compound	space group	case	theory	remark	result
monoclinic AgInCl4	C2/m	-	DFT (LDA)	doubtful	harmonic average of the effective mass of holes over crystal directions 2.040 mₑ
Mg2AsBr	R3m	-	SevenNet-0+D3(BJ) (machine-learned potential)	-	E_f -0.8 eV/atom
rhombohedral ordered CoGe0.25Si0.75	R3	under an applied pressure of 12 GPa	DFT-PBE	-	calculated energy gap 0.0 eV
BaSnP2O8	C2/m	-3% uniaxial strain along [010]	DFT-PBE	-	total energy per atom referenced to zero strain 6.246 meV atom⁻¹; longitudinal stress in uniaxial tension (+) or compression (−) -4.423 GPa